Computed values

* HfV2Al2In2 (Imm2): DFT-LDA (remark: doubtful: it includes the strain energy of another functional's geometry) E_f -0.11 eV/atom
* Zr2PdPt3Al2 (P3m1): optB86b-vdW E_f -1.07 eV/atom
* ZnCdHg2SeTe3 (Pmm2): HSE E_f -0.45 eV/atom
* MgV2O6 (C2/m): GGA-PBEsol E_f -2.53 eV/atom; vs experiment: formation enthalpy -2202 kJ/mol (298 K)
* NbWMo (P3m1): HSE E_f -0.08 eV/atom
* ordered CdSe0.2Te0.8 (I-4m2): r2SCAN+D3(BJ)+SOC (remark: doubtful: it includes the strain energy of another functional's geometry) E_f -0.55 eV/atom
* Zr2Ru3PdSi3 (Amm2): AM05 (remark: doubtful: it includes the strain energy of another functional's geometry) E_f -0.81 eV/atom
* CsCaSb (P4/nmm): DFT-LDA E_f -0.90 eV/atom